{"formula": "diamond cubic Si", "sg": "Fd-3m", "case": "Au on Si's site", "xc": "hybrid DFT (HSE06)", "remark": "shallow levels aren't counted", "most positive stable charge state [e]": 1, "min. stable charge state [e]": -1}
{"formula": "hexagonal gallium nitride", "case": "defect pair of nitrogen-site fluorine and gallium-site silicon", "xc": "hybrid DFT (HSE06)", "remark": "shallow levels aren't counted", "most positive stable charge state [e]": 3, "min. stable charge state [e]": 1}